crystal	symmetry	method	remark	theoretical band gap [eV]
monoclinic Al₂In₃SbS₆	C2/m, No. 12	hybrid DFT (HSE06)	doubtful: the gap is so narrow that the bands may be crossed or inverted	0.1